Calculated properties

Q: What does DFT (PBEsol) give for Al5Co4Ta (P4/mmm, no. 123) ((001)-plane biaxial strain: -0.5%)?
A: The mean atomic volume is 12.2 Å³ per atom.

Task: estimate the DFT (PBEsol) result for ordered Hf0.5Ti0.5Ir3 (Fm-3m, no. 225).
Answer: mean atomic volume 14.6 Å³ per atom